Task: estimate the DFT (r2SCAN) result for YMgPtAg in #216.
Answer: occupation n_4d per Y atom 2.4, Y 4d-band center vs. EF (occupied states) -2.59 eV, occupation n_5d per Pt atom 9.2, Pt 5d-band center vs. EF (occupied states) -3.15 eV, occupation n_4d per Ag atom 9.8 and Ag 4d-band center vs. EF (occupied states) -5.45 eV

Task: estimate the r²SCAN+U result for Na₄FeO₄ in #2.
Answer: occupation n_3d per Fe atom 5.8, Fe 3d-band center vs. VBM (occupied states) -4.89 eV, occupation n_2p per O atom 5.2 and O 2p-band center vs. VBM (occupied states) -2.11 eV

Q: What does r²SCAN+rVV10 give for AuTe₂Cl in #63?
A: The occupation n_5d per Au atom is 9.5, the Au 5d-band center vs. EF (occupied states) is -4.99 eV, the occupation n_5s per Te atom is 1.9, the Te 5s-band center vs. EF (occupied states) is -11.98 eV, the occupation n_5p per Te atom is 3.9 and the Te 5p-band center vs. EF (occupied states) is -3.85 eV.

Task: estimate the DFT (r2SCAN) result for Rh₃PdGa₂ in #26.
Answer: occupation n_4p per Ga atom 2.0 and Ga 4p-band center vs. EF (occupied states) -3.90 eV

Task: estimate the r²SCAN+rVV10 result for Rb₃ZnCl₆ in #36.
Answer: occupation n_4p per Rb atom 6.0, Rb 4p-band center vs. EF (occupied states) -9.22 eV, occupation n_3d per Zn atom 10, Zn 3d-band center vs. EF (occupied states) -5.18 eV, occupation n_3p per Cl atom 5.6 and Cl 3p-band center vs. EF (occupied states) -1.72 eV

Q: What does DFT (r2SCAN) give for CaPb₂PtO₆ in #65?
A: The occupation n_6s per Pb atom is 1.1, the Pb 6s-band center vs. EF (occupied states) is -8.12 eV, the occupation n_6p per Pb atom is 0.9, the Pb 6p-band center vs. EF (occupied states) is -4.85 eV, the occupation n_5d per Pt atom is 8.2 and the Pt 5d-band center vs. EF (occupied states) is -2.26 eV.

Task: estimate the DFT (r2SCAN) result for MgMnFe₂C in #123.
Answer: occupation n_3d per Mn atom 5.7, Mn 3d-band center vs. EF (occupied states) -2.81 eV, occupation n_3d per Fe atom 6.7, Fe 3d-band center vs. EF (occupied states) -2.74 eV, occupation n_2p per C atom 3.7 and C 2p-band center vs. EF (occupied states) -4.99 eV

Q: What does DFT (r2SCAN) give for Sc₄Mg₃Hf in #123?
A: The occupation n_3d per Sc atom is 2.0, the Sc 3d-band center vs. EF (occupied states) is -1.01 eV, the occupation n_5d per Hf atom is 3.2 and the Hf 5d-band center vs. EF (occupied states) is -1.16 eV.

Task: estimate the DFT (r2SCAN) result for HfPd₂Zn in #59.
Answer: occupation n_5d per Hf atom 3.1, Hf 5d-band center vs. EF (occupied states) -2.88 eV, occupation n_4d per Pd atom 9.3, Pd 4d-band center vs. EF (occupied states) -3.76 eV, occupation n_3d per Zn atom 9.9 and Zn 3d-band center vs. EF (occupied states) -7.57 eV

Q: What does DFT (r2SCAN) give for CaTeO4 in P21/c?
A: The occupation n_5s per Te atom is 0.7, the Te 5s-band center vs. VBM (occupied states) is -9.53 eV, the occupation n_5p per Te atom is 1.3, the Te 5p-band center vs. VBM (occupied states) is -5.47 eV, the occupation n_2p per O atom is 5.1 and the O 2p-band center vs. VBM (occupied states) is -2.29 eV.

Q: What does r²SCAN+U+rVV10 give for KTl₂NiBr₆ in #14?
A: The occupation n_3p per K atom is 6.0, the K 3p-band center vs. EF (occupied states) is -12.57 eV, the occupation n_6s per Tl atom is 1.8, the Tl 6s-band center vs. EF (occupied states) is -3.88 eV, the occupation n_6p per Tl atom is 1.0 and the occupation n_3d per Ni atom is 8.3.

Task: estimate the DFT (r2SCAN) result for ordered HfSb₀.₅As₀.₅ in #194.
Answer: occupation n_5d per Hf atom 3.2, Hf 5d-band center vs. EF (occupied states) -3.10 eV, occupation n_5s per Sb atom 1.5, Sb 5s-band center vs. EF (occupied states) -10.16 eV, occupation n_5p per Sb atom 3.7 and Sb 5p-band center vs. EF (occupied states) -3.36 eV